DFT results

Task: estimate the r²SCAN+rVV10 result for Zn incorporated on the Sb sublattice in stibnite antimony trisulfide (on the 4c site with 6 S neighbours at a mean 2.84 Å).
Answer: Bader charge of the Zn atom (defect charge +1) 0.97 e and Bader charge of the Zn atom (defect charge -1) 0.93 e

Task: estimate the r²SCAN+rVV10 result for the Zn interstitial in triclinic ordered GeSe₀.₇₅S₀.₂₅ (P-1, #2) (an ordered alloy).
Answer: Bader charge of the Zn atom (defect charge +2) 0.69 e and Bader charge of the Zn atom (defect charge 0) 0.71 e